Calculated properties

formula  symmetry  system  method  net magnetic moment μ [μB/atom]
TiVP4O14  P1  -2% biaxial strain in the (001) plane  PBE  0.05